amorphous As50Sb13Te37 by r2SCAN with HSE06's shift (remark: a learned potential made the glass) => n (λ = 1550 nm) 4.654
non-crystalline Sb40Te9Se10S41 by r2SCAN with HSE06's shift (remark: a learned potential made the glass) => n (λ = 1550 nm) 3.100
non-crystalline As30Te50Se20 (at.%) by r2SCAN with HSE06's shift (remark: a learned potential made the glass) => n (λ = 1550 nm) 4.100
amorphous Ge28Te52S20 by r2SCAN with HSE06's shift (remark: a learned potential made the glass) => n (λ = 1550 nm) 3.808
non-crystalline Sn15As20Sb35Se30 by r2SCAN with HSE06's shift (remark: a learned potential made the glass) => n (λ = 1550 nm) 4.936
non-crystalline Ge24Te26S50 by r2SCAN with HSE06's shift (remark: a learned potential made the glass) => n (λ = 1550 nm) 2.505
non-crystalline Ge18Sb20Se62 by r2SCAN with HSE06's shift (remark: a learned potential made the glass) => n (λ = 1550 nm) 2.872
non-crystalline Ga14Ge31Si19Te36 by r2SCAN with HSE06's shift (remark: a learned potential made the glass) => n (λ = 1550 nm) 4.238
amorphous Ge13Te87 by r2SCAN with HSE06's shift (remark: a learned potential made the glass) => n (λ = 1550 nm) 4.818
non-crystalline Ag5Te40Se55 by r2SCAN with HSE06's shift (remark: a learned potential made the glass) => n (λ = 1550 nm) 4.081
non-crystalline Sb40Te10S50 (at.%) by r2SCAN with HSE06's shift (remark: a learned potential made the glass) => n (λ = 1550 nm) 3.075
amorphous Ge40Se60 by r2SCAN with HSE06's shift (remark: a learned potential made the glass) => n (λ = 1550 nm) 2.819